Simulation summary

Q: What does r2SCAN+rVV10 give for La4AsO2 [R-3m]?
A: The volume is 27.5 Å³/atom.

Task: estimate the r²SCAN result for Ru3Au5 [P-3m1].
Answer: computed band gap 0.00 eV

Task: estimate the r²SCAN result for AuPtAgO<sub>2</sub> [C2/m].
Answer: net moment 0.00 μB/atom

Q: What does diffusion Monte Carlo on cohesion (with LDA's fixed nodes, against r2SCAN) give for α-PbO2-type magnesium fluoride?
A: The correction by diffusion Monte Carlo to the cohesive energy is 0.03 eV per atom.

Q: What does r²SCAN give for CoPd5SiB [Pmc21]?
A: The energy of formation is -0.31 eV/atom.

Task: estimate the r²SCAN result for HfNa<sub>2</sub>SiO<sub>5</sub> [P2<sub>1</sub>/c] (NSP calculation).
Answer: energy of formation -2.99 eV/atom

Q: What does r2SCAN+rVV10 give for the (001) surface of Tl4SnS4 [C2/m]?
A: The surface energy is 0.23 J/m2.

Q: What does r2SCAN+rVV10 give for Ni<sub>3</sub>Fe<sub>3</sub>Sb<sub>4</sub> [C2/m] (remark: the magnetic order is undecided)?
A: The net moment is 0.82 μB/atom.